Calculations on ordered WS₀.₅Se₁.₅ (space group P3m1) with PBE+D3(BJ) yield a static relative permittivity of 13.0.
Calculations on As2Sb2SeTe5 (space group Pm) (-0.5% biaxial strain in the (001) plane) with GW (G₀W₀@PBE) (remark: doubtful: the k-points may have missed a band edge, or a crossing of bands) yield a theoretical band gap of 0.29 eV.
Calculations on Co3 Ge1 Ni1 Si1 (space group Pm) (under biaxial strain of +1.5% in the (010) plane) with PET-OMat-S (machine-learned potential) yield an average volume per atom of 11.4 A^3/atom.
With PET-OMat-S (machine-learned potential), we obtain for Co1 Hf1 Ir1 Si2 (space group Cmme) an average volume per atom of 14.5 A^3/atom.
With rSCAN, we obtain for C3 Ge2 Pb1 Si4 (space group P3m1) a near-Fermi-level density of states (DOS, window half-width ≈ 0.2 eV) of 0.135 states/eV per atom.
Calculations on Ag6 C1 S1 (space group P6̄m2) with RPBE yield a theoretical band gap of 0.00 eV.
With rev-vdW-DF2, we obtain for hexagonal BN (under biaxial strain of -1.2% in the (0001) plane) a strain energy per atom of 9.196 meV atom⁻¹ and a mean biaxial stress (tension positive) of -13.79 GPa.
Calculations on Al1 N1 (under biaxial strain of +1.5% in the (0001) plane, other dimensions fixed) with DFT (r2SCAN) yield a strain energy per atom of 7.727 meV atom⁻¹ and a mean biaxial stress (tension positive) of 7.685 GPa.
With DFT (PBEsol), we obtain for Mo3 Nb2 (space group C2/m) (uniaxial [100] strain of +1%) an average volume per atom of 16.1 A^3/atom.
With MACE-MPA-0 (machine-learned potential), we obtain for O8 Pb1 Ti3 (space group Cmmm) (remark: without LO-TO splitting) a highest optical phonon frequency at Γ of 717 cm-1.
Calculations on Fe1 Ni1 Pd1 Pt1 (space group Pmmm) (under biaxial strain of +2.4% in the (100) plane, other dimensions fixed) with EAM (force field) yield a strain energy per atom of 18.25 meV atom⁻¹ and a mean biaxial stress (tension positive) of 8.957 GPa.
With DFT-LDA, we obtain for cubic perovskite CaHfO3 (space group Pm-3m) (remark: doubtful) a directionally averaged hole effective mass (harmonic mean) of 1.210 m_0.
Calculations on fluorite-type SrBr₂ with PW91 yield a G_H of 9.93 GPa, a Young's modulus (Voigt–Reuss–Hill average) of 26.79 GPa, a c11 of 59.30 GPa, a c12 of 14.75 GPa and a c44 of 5.38 GPa.
Calculations on Ge2SSe (space group Pmn21) (+3.6% shear strain between [100] and [001]) with DFT (PBE) (remark: doubtful: it includes the strain energy of another functional's geometry) yield a strain energy per atom of 2.888 meV atom⁻¹.
Calculations on Cd2 Mg1 O6 Zn3 (space group P3m1) (under biaxial strain of +1% in the (0001) plane) with DFT-LDA (remark: doubtful: the gap is so narrow that the bands may be inverted) yield an effective mass of electrons of 0.11 m_0.
With PBE+D3(BJ), we obtain for S2 Sn1 (space group P4₂/mnm) an average volume per atom of 23.3 A^3/atom.